First-principles data

crystal & case & functional & result \\
\hline
wurtzite Al0.67Sc0.33N with Y on 8.33% of the cation sites & (0001) film at -1% biaxial strain, one quasi-random Al28Sc16Y4N48 cell, uniform polarization reversal through the layered hexagonal structure & r2SCAN+rVV10 & V/N_cation at the transition state 21.70 Å3; c/a at the transition state 1.403; calculated VBM–CBM gap (at the transition state) 1.49 eV \\
planar-constrained hexagonal h-GaN with 8.33% of the cations replaced by La & wz (0001) in-plane lattice, ε∥ = +2%, 1 SQS, Ga44La4N48 & r2SCAN+rVV10 & volume per cation 23.85 Å3; axial ratio c/a 1.514; mean in-plane stress (tensile positive) -6.3 GPa \\
polar o-ZrO2 with 6.25% of the cations replaced by Al and 1.56% of the O sites left vacant as compensation & (001) film, biaxial strain ε = 0%, one quasi-random cation arrangement in a Zr30Al2O63 cell & r2SCAN+rVV10 & volume per cation 33.60 Å3; average polar anion displacement relative to the fluorite structure 0.223 angstrom; mean in-plane stress (tensile positive) 0.0 GPa \\
wurtzite AlN doped with 4.17% In on the cation sites & stress-free, one Al46In2N48 SQS, most favourable unconstrained ferroelectric reversal path identified in a cell of 48 f.u. & r2SCAN+rVV10 & V/N_cation at the transition state 21.54 Å3; c/a at the transition state 1.622; calculated VBM–CBM gap (at the transition state) 3.98 eV \\
ZnO (wurtzite), Li content 8.33% and Ga content 8.33% of cation sites & relaxed lattice parameters and positions (zero stress), one Zn40Li4Ga4O48 SQS, no configurational averaging & r2SCAN+rVV10 & volume per cation 23.12 Å3; axial ratio c/a 1.604; ū (cell-averaged internal parameter) 0.3821 \\
polar orthorhombic (Pca21) ZrO2 with Ba on 3.12% of the cation sites and compensating vacancies on 1.56% of the O sites & (001) film at -3% biaxial strain, one quasi-random Zr31BaO63 cell, uniform polarization reversal with the polar and spacer layers swapping roles & r2SCAN+rVV10 & V/N_cation at the transition state 32.94 Å3; calculated VBM–CBM gap (at the transition state) 4.16 eV \\
La-doped polar orthorhombic (Pca2_1) Hf0.5Zr0.5O2 with La on 6.25% of cation sites, compensating vacancies on 1.56% and uncompensated vacancies on 3.12% of the O sites & relaxed lattice parameters and positions (zero stress), one Hf15Zr15La2O61 SQS, no configurational averaging & r2SCAN+rVV10 & volume per cation 33.97 Å3; average polar anion displacement relative to the fluorite structure 0.285 angstrom \\
tetragonal (P42/nmc) ZrO2 with Fe on 6.25% of the cation sites and compensating vacancies on 1.56% of the O sites & stress-free, one quasi-random Zr30Fe2O63 cell & r2SCAN+rVV10 & volume per cation 33.42 Å3; net cell spin moment with initial moments aligned parallel 10 Bohr magnetons \\